DFT results

| Crystal | Symmetry | Method | Result |
|---|---|---|---|
| orthorhombic P4ON6 | Pnnm, orthorhombic | DFT-HSE06 | net magnetization 0.0 μ_B/atom |
| LaIr2 | Fd-3m | r2SCAN, intrinsic part, bands filled at 300 K | SHC for spin along the spin-current direction (r2SCAN) 0 ħ/e S/cm; spin Hall conductivity (r2SCAN) -127 ħ/e S/cm |
| Ti3GeO8 | P2/m | DFT-r2SCAN | crystal density 4.70 g cm⁻³; energy relative to competing phases 15 meV per atom; cohesive energy per atom 6.32 eV per atom |
| tetragonal Zr-Zn compound Zr2Zn(107) slab | I4/mmm, tetragonal | DFT-r2SCAN | specific surface energy 1.8 J/m^2 |